Computed values

| Formula | Space group | System | Theory | Remark | Result | experiment |
|---|---|---|---|---|---|---|
| ThRu<sub>2</sub> | I4<sub>1</sub>/amd | biaxially strained by +1% in the (001) plane | DFT-PBEsol | - | lattice parameter a 5.406 Å; length of lattice vector c 7.432 Å | - |
| InAl<sub>2</sub>P<sub>2</sub>As | P3m1 | tellurium incorporated on the arsenic sublattice, 1 of 9 replaced | DFT-PBE | doubtful: it includes the strain energy of another functional's geometry | substitution energy E<sub>sub</sub> 0.98 eV | - |
| Ge5SSeTe3 (010) surface | Cm, #8 | thickness t = 6.2 Å | PBE0@PBE | - | valence band maximum below the vacuum level 5.55 eV | - |
| NbSiC<sub>2</sub> | P3m1 | antimony incorporated on the niobium sublattice (site 1 of 2), 1 of 8 replaced | DFT-r2SCAN | - | lattice parameter a 3.224 Å; length of lattice vector c 11.02 Å; ⟨d⟩ from the doped site to its 4 NNs 2.130 Å; change in cell volume per atom 0.900 % | - |
| zincblende SnC | F-43m | nitrogen incorporated on the carbon sublattice, 12.5% N doping | DFT-r2SCAN | - | lattice parameter a 5.059 Å; ⟨d⟩ from the doped site to its 4 NNs 2.203 Å; change in cell volume per atom 0.448 % | - |
| ScInN<sub>2</sub> | R-3m | magnesium incorporated on the indium sublattice, -2% equibiaxial strain in (0001) ∥ cubic {111}, replacing 1 in every 7 | SevenNet-0 (machine-learned potential) | - | substitution energy E<sub>sub</sub> -2.72 eV | - |
| Ta<sub>2</sub>Nb<sub>4</sub>CN<sub>2</sub> | C2 | lead incorporated on the niobium sublattice (site 1 of 2), 25% Pb doping | optB86b-vdW | - | near-Fermi-level density of states (DOS, window half-width ≈ 0.4 eV) 0.474 states/eV per atom | - |
| wurtzite ZnTe | P63mc | (11-20) surface, 6.4 Å film | DFT-PBEsol | - | surface energy σ 0.31 J m-2 | ZnTe (F-43m): surface energy = 0.56 J/m² ((110) face, fracture energy, fracture experiments) |
| CrMnTe<sub>2</sub> (10-10) | P-3m1 | 3.5 Å thick | DFT-PBE | - | magnetic moment per atom 1.97 μB per atom | - |
| SnBiSbSe<sub>4</sub> | R3m | neutral vacancy on the bismuth sublattice, periodic cell with 28 atoms | rev-vdW-DF2 | - | average outward movement of the atoms coordinating the defect site 0.056 Å; displacement d<sub>max</sub> of the most displaced host atom 0.209 Å | - |
| BiSbTe<sub>3</sub> | C2/m | 2D form, 1L nanosheet | PBEsol+D3 | - | valence band maximum below the vacuum level 5.00 eV | - |
| Cd<sub>3</sub>S<sub>2</sub>Se | P-3m1 | - | LAK | - | near-Fermi-level density of states (DOS, window half-width ≈ 0.4 eV) 0.041 states/eV per atom | - |
| LaAuO<sub>2</sub> | R-3m | - | MS2 | doubtful: it includes the strain energy of another functional's geometry | E<sub>form</sub> -2.26 eV per atom | - |
| TiPtSi<sub>2</sub> (100) | Pmn2<sub>1</sub> | 8.1 Å thick | DFT-PBE | - | WF 4.40 eV | - |
| rock-salt MgSe | Fm-3m | (110) surface, 7.8 Å film | DFT-PBE | - | valence band maximum below the vacuum level 5.14 eV | - |
| zincblende BAs (110) | - | 8.5 Å thick | DFT-PBEsol | - | computed minimum vertical band gap 1.238 eV | bulk BAs (F-43m): smallest direct gap = 4.12 eV (298 K, ellipsometry) |